DFT results

We ran MACE-MPA-0 (machine-learned potential) on the Ag_Co defect in half-Heusler CoMnSb (1 of 8 replaced) and found that its substitution energy is 1.1 eV. When the Cu_Fe defect in a sheet of iron thiogallate (FeGa2S4) (1 of 4 replaced) is calculated with DFT-PBEsol, the substitution energy is 0.0 eV. When the Zn_Al defect (next to 8 Al, 2 Nb and 2 Ta) in ordered Ta0.5Nb0.5Al3 in C2/m, no. 12 (1 of 18 replaced) is calculated with DFT-PBEsol, the substitution energy is 0.3 eV. We ran DFT (r2SCAN) on the O_N defect in w-boron nitride in P63mc, no. 186 (1 of 18 replaced) and found that its substitution energy is 3.4 eV. When the Al_Ge defect in ordered Ge0.25Si0.75O2 in Cmmm, no. 65 (1 of 4 replaced) is calculated with DFT-PBEsol (remark: doubtful: it includes the strain energy of another functional's geometry), the substitution energy is -2.8 eV. When the Cd_Sb defect in Ag3SbSe3 in R3c, no. 161 (1 of 4 replaced) is calculated with DFT-PBE, the substitution energy is 0.1 eV. When Sn substituting for In in InGa2AlO6 in R3 (1 in 4) is calculated with DFT-PBE (remark: doubtful: it includes the strain energy of another functional's geometry), the substitution energy is 1.3 eV. We ran SevenNet-l3i5 (machine-learned potential) on the In_Cd defect in cubic cadmium(II) telluride (1 of 16 replaced) and found that its substitution energy is 0.3 eV. When B substituting for Si in α-quartz SiO2 in P3121 (1 in 9) is calculated with MACE-MPA-0+D3(BJ) (machine-learned potential), the substitution energy is 3.7 eV. We ran PET-OMat-S+D3(BJ) (machine-learned potential) on the In_Cd defect (site 2 of 2) in Cd2MgS3 in P63mc, no. 186 (1 of 12 replaced) and found that its substitution energy is 0.7 eV. When the Sb_As defect (site 2 of 5) in ordered In0.2Ga0.8As in Cm, no. 8 (1 of 15 replaced) is calculated with vdW-DF-cx (remark: doubtful: it includes the strain energy of another functional's geometry), the substitution energy is 0.7 eV. We ran PBE+D3(BJ) on the Cd_Zn defect in ZnTa2S4 in P-3m1, no. 164 (1 of 4 replaced) and found that its substitution energy is 0.7 eV. When the Ag_Mn defect in Cu3Au-type Pt3Mn (1 of 8 replaced) is calculated with DFT-PBE, the substitution energy is 1.6 eV. We ran DFT-PBE on the Sn_As defect (site 3 of 4) in ordered GaP0.2As0.8 in Cm, no. 8 (1 of 12 replaced) (remark: doubtful: it includes the strain energy of another functional's geometry) and found that its substitution energy is 1.5 eV. We ran PET-OMat-S (machine-learned potential) on Mg substituting for Ga (site 2 of 4) in Ga4N3P in P3m1 (1 in 16) and found that its substitution energy is -1.0 eV. We ran DFT-PBE on S substituting for N in Si2N2O in Cmc21 (1 in 12) (remark: doubtful) and found that its substitution energy is 4.8 eV. When the Cd_Li defect (site 2 of 5) in CuLi5Cl6 in P3m1, no. 156 (1 of 15 replaced) is calculated with DFT-PBE, the substitution energy is 3.5 eV. We ran DFT-PBE on the B_Si defect (site 2 of 2) in MoSiC2 in P3m1, no. 156 (1 of 8 replaced) and found that its substitution energy is 1.9 eV. When the Al_Si defect in WSiC2 in R3m, no. 160 (1 of 7 replaced) is calculated with r2SCAN+SOC (remark: doubtful: it includes the strain energy of another functional's geometry), the substitution energy is -0.2 eV. When the Cl_N defect in NaCl-type thorium nitride (1 of 16 replaced) is calculated with r2SCAN+SOC (remark: doubtful: it includes the strain energy of another functional's geometry), the substitution energy is 1.5 eV. When the As_O defect (1-fold site) in CSiO4 in I41md, no. 109 (1 of 16 replaced) is calculated with SevenNet-0 (machine-learned potential), the substitution energy is 5.5 eV. We ran PET-OMAD-S (machine-learned potential) on the B_C defect (site 2 of 3) in SiGe5C6 in P31m, no. 157 (1 of 18 replaced) and found that its substitution energy is 0.7 eV. We ran PBE+D3(BJ) on the Sb_S defect (site 4 of 7) in Mo2W2S7Se in Cm, no. 8 (1 of 14 replaced) and found that its substitution energy is 2.7 eV. We ran PBE+rVV10L on the Bi_Nb defect in NbWSe2Te2 in P3m1, no. 156 (1 of 4 replaced) (remark: doubtful: it includes the strain energy of another functional's geometry) and found that its substitution energy is 3.2 eV.